Simulation summary

## intermetallic Au8Ag (I4/mmm), +0.5% uniaxial strain along [110]
GGA-PBEsol results
remark: doubtful
N(E) within ~0.2 eV of EF: 0.252 states/eV per atom